Formula; Symmetry; Method; V/N [A^3/atom]
ordered Ge0.25Si0.75; I-42d, No. 122; DFT-LDA; 20
ordered YP0.75Sb0.25; Cmmm, No. 65; r2SCAN meta-GGA; 25